TiMnCoGe in F4̄3m was studied in SevenNet-0 (machine-learned potential), where its volume equals 12.6 Å³ per atom. Cu₂InAlTe₄ in I4̄ was studied in r2SCAN, where its volume equals 28.8 Å³ per atom.